crystal, space group, case, theory, result
MoTe2, -, two-dimensional crystal, CHGNet 0.3.0+D3(BJ) (machine-learned potential), lowest optical-branch frequency at the BZ center (negative for an imaginary mode) 94.38 cm^-1
CdI2-type NiO2, -, -, LDA, lowest optical-branch frequency at the BZ center (negative for an imaginary mode) 513.1 cm^-1
LaNbO3, Pm-3m, -, vdW-DF-cx, lowest optical-branch frequency at the BZ center (negative for an imaginary mode) -33.00 cm^-1
Y3C2Br, P-3m1, -0.75% isotropic strain within the (0001) plane, PET-OMat-S (machine-learned potential), lowest optical-branch frequency at the BZ center (negative for an imaginary mode) 61.48 cm^-1
Al4P3As, Amm2, -, PET-OMAD-S+D3(BJ) (machine-learned potential), lowest optical-branch frequency at the BZ center (negative for an imaginary mode) 71.69 cm^-1
SnGeSb4Te8, P1, -, SevenNet-l3i5+D3(BJ) (machine-learned potential), lowest optical-branch frequency at the BZ center (negative for an imaginary mode) 26.71 cm^-1
PbGe3, P3m1, -, LDA, lowest optical-branch frequency at the BZ center (negative for an imaginary mode) 32.04 cm^-1
Mg2CdZnO4, P4/mmm, under 12 GPa pressure, PET-MAD-S 1.6 (machine-learned potential), lowest optical-branch frequency at the BZ center (negative for an imaginary mode) 123.0 cm^-1
Pd2NiSi6, I4/mmm, on the lattice of Co2NiSi6, PET-OMat-S (machine-learned potential), lowest optical-branch frequency at the BZ center (negative for an imaginary mode) 77.47 cm^-1
PtPdSi, F-43m, +1.5% uniaxial strain along [001], PBE, lowest optical-branch frequency at the BZ center (negative for an imaginary mode) 158.1 cm^-1
NaTlSb2Se4, C2/m, "+2% uniaxial strain along [001], other dimensions held", SevenNet-0 (machine-learned potential), lowest optical-branch frequency at the BZ center (negative for an imaginary mode) 25.51 cm^-1
GaAlP2, P3m1, -, r2SCAN, lowest optical-branch frequency at the BZ center (negative for an imaginary mode) 96.78 cm^-1; direction-averaged optical dielectric constant 8.315; long-wavelength index of refraction (isotropic average) 2.884
fluorite-type CoSi2, Fm-3m, -3% uniaxial strain along [110], LDA, lowest optical-branch frequency at the BZ center (negative for an imaginary mode) 336.4 cm^-1
CuAu-type InGaAs2, -, -0.75% isotropic strain within the (001) plane, revPBE, lowest optical-branch frequency at the BZ center (negative for an imaginary mode) 60.07 cm^-1
PtRu3Ge2Si2, Amm2, -, MACE-MPA-0 (machine-learned potential), lowest optical-branch frequency at the BZ center (negative for an imaginary mode) 64.14 cm^-1
Pb2HfTiO6, P4/mmm, at 5 GPa, SevenNet-0 (machine-learned potential), lowest optical-branch frequency at the BZ center (negative for an imaginary mode) -186.7 cm^-1